Calculated properties

Within r2SCAN, on the structure from r2SCAN, of the electrons alone, at long wavelengths, K2TiAs2O6 (space group R-3m) is found to have a refractive index n (r2SCAN) of 2.005 and a birefringence calculated with r²SCAN of 0.437.